In2GaAlAs4 [No. 25], -2.4% biaxial strain in the (100) plane, other dimensions held
functional: GGA-PBEsol
hole mass (harmonic mean over directions): 0.088 m_e
energy relative to the unstrained cell: 15.28 meV/atom
mean in-plane stress, positive in tension: -4.055 GPa

K2MgO2 [No. 71]
functional: HSE06@PBE
calculated band gap: 2.62 eV

Ac2ZnSn [No. 225]
functional: r²SCAN
volume: 32.4 Å³/atom

MgZn2O3 [No. 36], Cmc21 order with 56% unlike pairs
functional: GGA-PBE
formation energy: -1.85 eV/atom

TaMoN2 [No. 44]
functional: MACE-MPA-0 (machine-learned potential)
shear modulus (Hill average): 160.4 GPa
Young's modulus (Hill average): 423.6 GPa
Poisson's ratio (Hill average): 0.321
longitudinal speed of sound in a polycrystal: 7.097 km/s
transverse speed of sound in a polycrystal: 3.644 km/s
elastic Debye temperature: 555.2 K

CoAgCuPd [No. 156], +2.4% biaxial strain in the (0001) plane, other dimensions held
functional: GGA-PBEsol
remark: doubtful
energy relative to the unstrained cell: 14.95 meV/atom

PbSrZr2O6 [No. 123]
functional: GGA-PBE
volume: 14.6 Å³/atom

SnSiO4 [C2], -1.2% biaxial strain in the (010) plane
functional: PBE+D3(BJ)
calculated smallest direct gap: 2.305 eV

LuLaRu6Ge4 [No. 191], at 3 GPa
functional: GGA-PBEsol
lattice constant a: 5.514 Å
lattice constant c: 7.517 Å
density: 10.16 g/cm³
mean distance to the nearest neighbour: 2.577 Å
mean distance from the Ge site to its 6 nearest neighbours: 2.463 Å

NaWO3 [Pm-3m]
functional: optB86b-vdW
density of states within about 0.2 eV of the Fermi level: 0.204 states/eV per atom

W2MoSi6 [No. 21]
functional: PET-OMAD-S (machine-learned potential)
remark: without LO-TO splitting
highest zone-center phonon: 410 cm-1

HfC (hafnium monocarbide) [No. 186], -1% biaxial strain in the (0001) plane
functional: WC
calculated smallest direct gap: 0.805 eV

Ti2HfMoC4 [No. 10]
functional: r²SCAN
lattice constant a: 5.393 Å
lattice constant b: 3.118 Å
lattice constant c: 5.407 Å
density: 8.091 g/cm³
mean distance to the nearest neighbour: 2.183 Å
β of the conventional cell: 109.2 °

WS2 (tungsten disulphide), free-standing 2D crystal
functional: GGA-PBEsol
calculated smallest direct gap: 1.936 eV

ScGa2AlO6 [No. 146], on the lattice of ScIn2AlO6
functional: HSE
calculated band gap: 4.45 eV

SiGe [No. 11], -2% biaxial strain in the (001) plane
functional: GFN1-xTB (tight binding)
lowest optical phonon at the zone centre (negative if imaginary): 64.70 cm⁻¹